- polar orthorhombic ZrO₂ with Sn substituting for 6.25% of the cations, (111)-oriented film, ε = +2% (biaxial), one Zr₃₀Sn₂O₆₄ special quasirandom structure, monodomain, x1 along the long cell axis, x3 along P referenced to fluorite: GGA-PBEsol (remark: not checked against measurements) elastic constant C11 246 GPa, elastic constant C22 345 GPa, elastic constant C33 345 GPa, elastic constant C23 106 GPa, elastic constant C13 60 GPa, elastic constant C12 85 GPa
- polar orthorhombic (Pca21) ZrO2 with Na on 6.25% of the cation sites and compensating vacancies on 4.69% of the O sites, stress-free, one quasi-random Zr30Na2O61 cell, single domain, axis 1 the long one and 3 along the polarization as counted from fluorite: DFT-LDA (remark: not checked against measurements) elastic constant C11 338 GPa, elastic constant C22 345 GPa, elastic constant C33 357 GPa, elastic constant C23 127 GPa, elastic constant C13 118 GPa, elastic constant C12 144 GPa
- ZrO₂ in the polar orthorhombic Pca2_1 structure with N substituted on 1.56% and Cl on 1.56% of the anion sites, no applied stress, Zr₃₂O₆₂NCl model cell, single-domain crystal, axis convention: 1 the longest axis, 3 parallel to P on the fluorite-referenced branch: HSE (remark: not checked against measurements) elastic constant C11 340 GPa, elastic constant C22 390 GPa, elastic constant C33 384 GPa, elastic constant C23 125 GPa, elastic constant C13 91 GPa, elastic constant C12 128 GPa
- wurtzite ZnO with Na on 25% of the cation sites and Al on 25% of the cation sites, stress-free, one quasi-random Zn24Na12Al12O48 cell, single domain: r²SCAN+rVV10 (remark: not checked against measurements) elastic constant C11 161 GPa, elastic constant C12 93 GPa, elastic constant C13 84 GPa, elastic constant C33 154 GPa, elastic constant C44 37 GPa
- La- and H-doped o-HfO₂ (Pca2₁), La on 3.12% of cation sites and H on 1.56% of anion sites, mechanically free, single Hf₃₁LaO₆₃H SQS, monodomain, long axis as 1, polarization as 3, sign of P taken from the fluorite reference: r²SCAN (remark: not checked against measurements) elastic constant C11 369 GPa, elastic constant C22 403 GPa, elastic constant C33 395 GPa, elastic constant C23 131 GPa, elastic constant C13 107 GPa, elastic constant C12 143 GPa
- polar orthorhombic (Pca21) HfO2 with Mg on 3.12% of the cation sites and Ta on 6.25% of the cation sites, stress-free, one quasi-random Hf29Ta2MgO64 cell, single domain, axis 1 the long one and 3 along the polarization as counted from fluorite: r²SCAN (remark: not checked against measurements) elastic constant C11 369 GPa, elastic constant C22 409 GPa, elastic constant C33 403 GPa, elastic constant C23 129 GPa, elastic constant C13 102 GPa, elastic constant C12 139 GPa
- polar orthorhombic Hf₀.₇₅Zr₀.₂₅O₂ with Ti substituting for 6.25% of the cations, mechanically free, single Hf₂₃Zr₇Ti₂O₆₄ SQS, monodomain, long axis as 1, polarization as 3, sign of P taken from the fluorite reference: GGA-PBEsol (remark: not checked against measurements) elastic constant C11 355 GPa, elastic constant C22 385 GPa, elastic constant C33 376 GPa, elastic constant C23 123 GPa, elastic constant C13 101 GPa, elastic constant C12 135 GPa
- polar orthorhombic (Pca21) Hf0.25Zr0.75O2 with Sr on 6.25% of the cation sites and compensating vacancies on 3.12% of the O sites, stress-free, one quasi-random Zr23Hf7Sr2O62 cell, single domain, axis 1 the long one and 3 along the polarization as counted from fluorite: GGA-PBEsol (remark: not checked against measurements) elastic constant C11 334 GPa, elastic constant C22 331 GPa, elastic constant C33 336 GPa, elastic constant C23 113 GPa, elastic constant C13 110 GPa, elastic constant C12 133 GPa
- polar Pca2₁ phase of HfO₂ with 6.25 cat.% Si and 6.25 cat.% Sn, mechanically free, single Hf₂₈Si₂Sn₂O₆₄ SQS, monodomain, long axis as 1, polarization as 3, sign of P taken from the fluorite reference: r²SCAN+rVV10 (remark: not checked against measurements; the polar phase is strongly distorted) elastic constant C11 240 GPa, elastic constant C22 397 GPa, elastic constant C33 368 GPa, elastic constant C23 144 GPa, elastic constant C13 56 GPa, elastic constant C12 121 GPa
- non-centrosymmetric orthorhombic ZrO₂ (Pca2_1) with a cation-site Al fraction of 12.5%, a compensating O-site vacancy fraction of 3.12% and dopant clustering on adjacent sites, no applied stress, Zr₂₈Al₄O₆₂ model cell, single-domain crystal, axis convention: 1 the longest axis, 3 parallel to P on the fluorite-referenced branch: DFT-LDA (remark: not checked against measurements) elastic constant C11 282 GPa, elastic constant C22 349 GPa, elastic constant C33 345 GPa, elastic constant C23 98 GPa, elastic constant C13 74 GPa, elastic constant C12 110 GPa
- polar orthorhombic (Pca21) Hf0.5Zr0.5O2 with Sc on 3.12% of the cation sites and F on 1.56% of the anion sites, stress-free, one quasi-random Zr16Hf15ScO63F cell, single domain, axis 1 the long one and 3 along the polarization as counted from fluorite: DFT-LDA (remark: not checked against measurements) elastic constant C11 414 GPa, elastic constant C22 402 GPa, elastic constant C33 387 GPa, elastic constant C23 136 GPa, elastic constant C13 131 GPa, elastic constant C12 168 GPa
- polar Pca2₁ phase of ZrO₂ with 6.25 cat.% Mg and 12.5 cat.% Nb, mechanically free, single Zr₂₆Nb₄Mg₂O₆₄ SQS, monodomain, long axis as 1, polarization as 3, sign of P taken from the fluorite reference: HSE (remark: not checked against measurements) elastic constant C11 276 GPa, elastic constant C22 377 GPa, elastic constant C33 376 GPa, elastic constant C23 118 GPa, elastic constant C13 68 GPa, elastic constant C12 102 GPa
- polar orthorhombic Hf₀.₇₅Zr₀.₂₅O₂ with Ge substituting for 3.12% of the cations, mechanically free, single Hf₂₃Zr₈GeO₆₄ SQS, monodomain, long axis as 1, polarization as 3, sign of P taken from the fluorite reference: DFT-LDA (remark: not checked against measurements) elastic constant C11 395 GPa, elastic constant C22 404 GPa, elastic constant C33 396 GPa, elastic constant C23 138 GPa, elastic constant C13 125 GPa, elastic constant C12 158 GPa
- calcium- and germanium-codoped wurtzite GaN, with 12.5% and 12.5% of cation sites occupied, respectively, no applied stress, one SQS realization with cell contents Ga₃₆Ca₆Ge₆N₄₈, uniformly poled (one domain): r²SCAN (remark: not checked against measurements) elastic constant C11 290 GPa, elastic constant C12 123 GPa, elastic constant C13 97 GPa, elastic constant C33 305 GPa, elastic constant C44 79 GPa
- Ca-doped polar orthorhombic Hf₀.₇₅Zr₀.₂₅O₂ (Pca2₁) with Ca on 6.25% of cation sites and charge-compensating vacancies on 3.12% of O sites, mechanically free, single Hf₂₃Zr₇Ca₂O₆₂ SQS, monodomain, long axis as 1, polarization as 3, sign of P taken from the fluorite reference: GGA-PBEsol (remark: not checked against measurements) elastic constant C11 351 GPa, elastic constant C22 360 GPa, elastic constant C33 364 GPa, elastic constant C23 125 GPa, elastic constant C13 116 GPa, elastic constant C12 143 GPa
- Y-doped polar orthorhombic ZrO₂ (Pca2₁) with Y on 12.5% of cation sites and charge-compensating vacancies on 3.12% of O sites, (001)-oriented film, ε = 0% (biaxial), one Zr₂₈Y₄O₆₂ special quasirandom structure, monodomain, x1 along the long cell axis, x3 along P referenced to fluorite: r²SCAN+rVV10 (remark: not checked against measurements; a more distorted form of the stress-free polar phase is lower) elastic constant C11 340 GPa, elastic constant C22 364 GPa, elastic constant C33 376 GPa, elastic constant C23 132 GPa, elastic constant C13 118 GPa, elastic constant C12 144 GPa
- V- and N-doped o-HfO₂ (Pca2₁), V on 12.5% of cation sites and N on 6.25% of anion sites, mechanically free, single Hf₂₈V₄O₆₀N₄ SQS, monodomain, long axis as 1, polarization as 3, sign of P taken from the fluorite reference: r²SCAN+rVV10 (remark: not checked against measurements) elastic constant C11 263 GPa, elastic constant C22 384 GPa, elastic constant C33 369 GPa, elastic constant C23 134 GPa, elastic constant C13 74 GPa, elastic constant C12 116 GPa
- polar orthorhombic (Pca21) Hf0.25Zr0.75O2 with Ca on 6.25% of the cation sites and compensating vacancies on 3.12% of the O sites, stress-free, one quasi-random Zr23Hf7Ca2O62 cell, single domain, axis 1 the long one and 3 along the polarization as counted from fluorite: r²SCAN (remark: not checked against measurements) elastic constant C11 333 GPa, elastic constant C22 362 GPa, elastic constant C33 369 GPa, elastic constant C23 124 GPa, elastic constant C13 107 GPa, elastic constant C12 134 GPa
- polar Pca2₁ phase of Hf₀.₅Zr₀.₅O₂ with 9.38 cat.% Y and 9.38 cat.% V, mechanically free, single Hf₁₃Zr₁₃Y₃V₃O₆₄ SQS, monodomain, long axis as 1, polarization as 3, sign of P taken from the fluorite reference: r²SCAN+rVV10 (remark: not checked against measurements; the polar phase is strongly distorted) elastic constant C11 243 GPa, elastic constant C22 338 GPa, elastic constant C33 364 GPa, elastic constant C23 128 GPa, elastic constant C13 79 GPa, elastic constant C12 91 GPa
- polar orthorhombic (Pca21) Hf0.25Zr0.75O2 with Ga on 12.5% of the cation sites and compensating vacancies on 3.12% of the O sites, stress-free, one quasi-random Zr21Hf7Ga4O62 cell, single domain, axis 1 the long one and 3 along the polarization as counted from fluorite: r²SCAN (remark: not checked against measurements; the polar phase is strongly distorted) elastic constant C11 286 GPa, elastic constant C22 356 GPa, elastic constant C33 361 GPa, elastic constant C23 123 GPa, elastic constant C13 84 GPa, elastic constant C12 115 GPa
- Gd-doped polar orthorhombic ZrO₂ (Pca2₁) with Gd on 12.5% of cation sites and charge-compensating vacancies on 3.12% of O sites, (001)-oriented film, ε = +2% (biaxial), one Zr₂₈Gd₄O₆₂ special quasirandom structure, monodomain, x1 along the long cell axis, x3 along P referenced to fluorite: r²SCAN (remark: not checked against measurements; a more distorted form of the stress-free polar phase is lower) elastic constant C11 225 GPa, elastic constant C22 317 GPa, elastic constant C33 329 GPa, elastic constant C23 106 GPa, elastic constant C13 72 GPa, elastic constant C12 68 GPa
- La- and F-doped o-Hf₀.₅Zr₀.₅O₂ (Pca2₁), La on 12.5% of cation sites and F on 6.25% of anion sites, mechanically free, single Hf₁₄Zr₁₄La₄O₆₀F₄ SQS, monodomain, long axis as 1, polarization as 3, sign of P taken from the fluorite reference: GGA-PBEsol (remark: not checked against measurements) elastic constant C11 306 GPa, elastic constant C22 342 GPa, elastic constant C33 352 GPa, elastic constant C23 133 GPa, elastic constant C13 112 GPa, elastic constant C12 127 GPa
- polar orthorhombic (Pca21) Hf0.5Zr0.5O2 with Pr on 6.25% of the cation sites and compensating vacancies on 1.56% of the O sites, stress-free, one quasi-random Hf15Zr15Pr2O63 cell, single domain, axis 1 the long one and 3 along the polarization as counted from fluorite: r²SCAN+rVV10 (remark: not checked against measurements) elastic constant C11 361 GPa, elastic constant C22 369 GPa, elastic constant C33 365 GPa, elastic constant C23 122 GPa, elastic constant C13 111 GPa, elastic constant C12 142 GPa
- zinc- and germanium-codoped wurtzite GaN, with 12.5% and 12.5% of cation sites occupied, respectively, no applied stress, one SQS realization with cell contents Ga₃₆Zn₆Ge₆N₄₈, uniformly poled (one domain): r²SCAN (remark: not checked against measurements) elastic constant C11 344 GPa, elastic constant C12 128 GPa, elastic constant C13 93 GPa, elastic constant C33 377 GPa, elastic constant C44 92 GPa
- gallium-doped wurtzite Zn₀.₆₇Mg₀.₃₃O (8.33% of the cation sites) with 4.17% compensating cation vacancies, no applied stress, one SQS realization with cell contents Zn₂₆Mg₁₆Ga₄O₄₈, uniformly poled (one domain): HSE (remark: not checked against measurements) elastic constant C11 197 GPa, elastic constant C12 106 GPa, elastic constant C13 92 GPa, elastic constant C33 157 GPa, elastic constant C44 45 GPa
- wurtzite AlN with As on 2.08% of the anion sites, stress-free, Al48N47As cell, single domain: HSE (remark: not checked against measurements) elastic constant C11 393 GPa, elastic constant C12 138 GPa, elastic constant C13 107 GPa, elastic constant C33 369 GPa, elastic constant C44 118 GPa